According to r2SCAN+rVV10, Rb3 Se1 Te3 V1 (space group R3m, No. 160) has a splitting of the top two valence bands of 0.23 eV.

According to r2SCAN meta-GGA, Rb2NaIrH6 (space group Fm-3m) has a splitting of the top two valence bands of 0.00 eV.

According to r2SCAN meta-GGA, brannerite-type ZnV₂O₆ (space group C2/m, No. 12) has a splitting of the top two valence bands of 0.54 eV.

At the r2SCAN+rVV10 level, Ac1 Na2 Se4 Tb1 (space group P2/m, No. 10) shows a splitting of the top two valence bands of 0.01 eV.